DFT results

TiZr2HfO8 in C222, orthorhombic, +1.5% biaxial strain in the (010) plane by MACE-MPA-0 (machine-learned potential) → energy relative to the unstrained cell 4.518 meV/atom, mean in-plane stress, positive in tension 3.434 GPa
Pb4SSe2Te in C2/m, monoclinic by GFN1-xTB (tight binding) → volume 26.0 Å³/atom
SbGaN2 in P-3m1, trigonal, on the lattice of AlGaN2 by r2SCAN → density of states within about 0.4 eV of the Fermi level 0.136 states/eV per atom, shear modulus (Hill average) 143.9 GPa, Young's modulus (Hill average) 400.2 GPa, elastic constant C11 805.5 GPa, elastic constant C12 480.8 GPa, elastic constant C13 535.6 GPa
AlPt2Ti in Fm-3m, cubic by PBEsol → formation energy -0.93 eV/atom
GeCl2F3I in Cmce, at 0.5 GPa by rVV10 → volume 22.2 Å³/atom
TaTi5Co2 in P-4m2 by vdW-DF-cx (remark: doubtful: it includes the strain energy of another functional's geometry) → formation energy -0.16 eV/atom
Y2Zr2Rh3 in R-3m, -1% biaxial strain in the (0001) plane by r2SCAN → volume 21.3 Å³/atom
UCuAs2 in P4/nmm by OFR2 → density of states within about 0.2 eV of the Fermi level 0.995 states/eV per atom, spin polarisation near the Fermi level 73.66 %, largest spin moment on one atom 2.100 μB
Pb2Hf2ZrO8 in C2/m by WC → hole mass (harmonic mean over directions) 0.754 m_e
CaMgCu4O6 in Pmm2 by PBEsol+DMFT → largest lasting moment of a d shell in the paramagnet 0.837 μB, largest instantaneous moment of a d shell 0.931 μB
Nb7Ni6 in R-3m, -2% uniaxial strain along [1-100] by r2SCAN → density of states within about 0.4 eV of the Fermi level 0.964 states/eV per atom, energy relative to the unstrained cell 4.883 meV/atom, uniaxial stress, positive in tension -5.217 GPa
CrPbF4 in C2/m, monoclinic by r2SCAN → bulk modulus 51 GPa